Computed values

S₃Sc₂SeY₂ (#6) / DFT-LDA (remark: doubtful: it includes the strain energy of another functional's geometry) / formation energy referenced to the R3m phases of YScSe₂ and YScS₂ 30.95 meV/atom